Simulation summary

## Hf5 Pd25 Te8 (space group I4/m), (001) surface
r2SCAN results
remark: on (001), next to Pd
ΔE‡_diss from H2S(g) (r²SCAN): 0.26 eV
r²SCAN barrier height ΔE‡ for dissociating adsorbed H2S: 0.44 eV
energy of the H2S dissociation transition state with the r2SCAN functional: 0.26 eV
r2SCAN dissociative adsorption energy of H2S (adjacent fragments): -0.11 eV

## Pb1 Pd6 Te1 (space group Fm-3m), (111) surface
r2SCAN results
remark: on the Pd3Pb side of (111), with the saddle 0.30 eV below the gas
ΔE‡_diss from H2S(g) (r²SCAN): 0.00 eV

## Hg2 Pt1 (space group P4/mmm), (100) surface
r2SCAN results
remark: on (100), with the saddle 0.05 eV below the gas
ΔE‡_diss from H2S(g) (r²SCAN): 0.00 eV

## spinel LiTi2O4 (space group Fd-3m), (100) surface
r2SCAN results
remark: on (100), with the saddle 0.47 eV below the gas
ΔE‡_diss from H2S(g) (r²SCAN): 0.00 eV